Formula & Space group & System & Method & d ln ρ$_e$-ph/dT at room temperature (r2SCAN, SOC-corrected where applicable) [% per K] \\
\hline
W$_2$NiB$_2$ & Immm, #71 & - & Ziman's formula (on r²SCAN's electron-phonon coupling, with PBEsol's spin-orbit correction) & 0.417 \\
Pt2In3 & P-3m1 & - & Ziman's formula (on r²SCAN's electron-phonon coupling, with PBEsol's spin-orbit correction) & 0.345 \\
HfZr$_2$N$_3$ & P$\bar{3}$m1, #164 & spin-orbit: if heavy & Ziman's formula (on r²SCAN's electron-phonon coupling, with PBEsol's spin-orbit correction) & 0.415 \\
PbZr$_2$O$_2$ & I4/mmm, #139 & - & Ziman's formula (on r²SCAN's electron-phonon coupling, with PBEsol's spin-orbit correction) & 0.362 \\
HfMo$_2$B$_2$ & P4/mbm, #127 & - & Ziman's formula (on r²SCAN's electron-phonon coupling, with PBEsol's spin-orbit correction) & 0.408 \\
Hf$_3$InN & Cmcm, #63 & - & Ziman's formula (on r²SCAN's electron-phonon coupling, with PBEsol's spin-orbit correction) & 0.370 \\
V$_8$Sn & I4/mmm, #139 & - & Ziman's formula (on r²SCAN's electron-phonon coupling, with PBEsol's spin-orbit correction) & 0.376 \\
InSnO$_2$ & R$\bar{3}$m, #166 & - & Ziman's formula (on r²SCAN's electron-phonon coupling, with PBEsol's spin-orbit correction) & 0.355 \\
Hf$_2$CAs & P6$_3$/mmc, #194 & - & Ziman's formula (on r²SCAN's electron-phonon coupling, with PBEsol's spin-orbit correction) & 0.402 \\
Pt7Sn & Fm-3m & - & Ziman's formula (on r²SCAN's electron-phonon coupling, with PBEsol's spin-orbit correction) & 0.345 \\
K$_3$Au$_7$ & Cmmm, #65 & - & Ziman's formula (on r²SCAN's electron-phonon coupling, with PBEsol's spin-orbit correction) & 0.338 \\
Ca$_2$NiRhSn$_2$ & Pmc2$_1$, #26 & - & Ziman's formula (on r²SCAN's electron-phonon coupling, with PBEsol's spin-orbit correction) & 0.348 \\
HfTaN & P3m1 & spin-orbit: if heavy & Ziman's formula (on r²SCAN's electron-phonon coupling, with PBEsol's spin-orbit correction) & 0.417 \\
Th2Hg3Sn3 & Pmmm & spin-orbit: if heavy & Ziman's formula (on r²SCAN's electron-phonon coupling, with PBEsol's spin-orbit correction) & 0.339 \\
CaIr2Ge2 & I4/mmm & - & Ziman's formula (on r²SCAN's electron-phonon coupling, with PBEsol's spin-orbit correction) & 0.359 \\
LaPtCuSn$_2$ & P2$_1$/m, #11 & - & Ziman's formula (on r²SCAN's electron-phonon coupling, with PBEsol's spin-orbit correction) & 0.345 \\
Ba$_3$LaAu$_4$ & P4/mmm, #123 & - & Ziman's formula (on r²SCAN's electron-phonon coupling, with PBEsol's spin-orbit correction) & 0.338 \\
LaCuSb$_2$ & P4/nmm, #129 & - & Ziman's formula (on r²SCAN's electron-phonon coupling, with PBEsol's spin-orbit correction) & 0.343 \\
hexagonal tungsten carbide & - & - & Ziman's formula (on r²SCAN's electron-phonon coupling, with PBEsol's spin-orbit correction) & 0.529 \\
ScTiNi$_2$Sn$_2$ & R3m, #160 & - & Ziman's formula (on r²SCAN's electron-phonon coupling, with PBEsol's spin-orbit correction) & 0.372 \\
In5Te6 & C2/m & - & Ziman's formula (on r²SCAN's electron-phonon coupling, with PBEsol's spin-orbit correction) & 0.342 \\
ZrTa2B4 & Immm & - & Ziman's formula (on r²SCAN's electron-phonon coupling, with PBEsol's spin-orbit correction) & 0.469 \\
rock-salt SnAs & Fm-3m & - & Ziman's formula (on r²SCAN's electron-phonon coupling, with PBEsol's spin-orbit correction) & 0.351 \\
TaMo$_2$ & I4/mmm, #139 & - & Ziman's formula (on r²SCAN's electron-phonon coupling, with PBEsol's spin-orbit correction) & 0.378 \\